First-principles data

glassy InGaZnO$_{4}$, Zn atom (bonded to 4 O; 3.31 Å from the defect) at an O vacancy (charge 0; the missing O was bonded to 2 In, 1 Ga and 1 Zn; nearest metals In at 2.1 Å, Zn at 2.2 Å, In at 2.3 Å, Ga at 2.4 Å and Zn at 3.3 Å) by HSE06 on r2SCAN geometries (remark: such values missed their lab check; a learned potential made the glass) → electric quadrupole interaction constant C_Q(⁶⁷Zn) 22.2 MHz
indium zinc oxide (amorphous, 1 In per 3 Zn), Zn atom (bonded to 4 O; 3.82 Å from the defect) at an O vacancy (charge 0; the missing O was bonded to 1 In and 3 Zn; nearest metals Zn at 1.6 Å, Zn at 1.8 Å, In at 1.9 Å, Zn at 3.1 Å and Zn at 3.2 Å) by HSE06 on r2SCAN geometries (remark: such values missed their lab check; a learned potential made the glass; it may ionize in a larger cell) → electric quadrupole interaction constant C_Q(⁶⁷Zn) -17.5 MHz
gallium zinc oxide (amorphous, 1 Ga per 5 Zn), Zn atom (bonded to 4 O; 3.93 Å from the defect) at an O vacancy holding two H (charge +2; as one H on metal and a hydroxyl; the missing O was bonded to 4 Zn; nearest metals Zn at 2.1 Å, Zn at 2.2 Å, Zn at 2.3 Å, Zn at 2.8 Å and Zn at 3.7 Å) by HSE06 on r2SCAN geometries (remark: such values missed their lab check; a learned potential made the glass) → electric quadrupole interaction constant C_Q(⁶⁷Zn) 31.1 MHz
amorphous In-Ga-Zn oxide (In:Ga:Zn = 1:3:2), Zn atom (bonded to 4 O; to 5 O without the defect; 2.35 Å from the defect) at an O vacancy holding one H (charge +1; as H on metal; the missing O was bonded to 3 Ga and 1 Zn; nearest metals Ga at 1.8 Å, Ga at 2.2 Å, Ga at 2.3 Å, Zn at 2.3 Å and Ga at 2.9 Å) by HSE06 on r2SCAN geometries (remark: such values missed their lab check; a learned potential made the glass) → electric quadrupole interaction constant C_Q(⁶⁷Zn) 20.9 MHz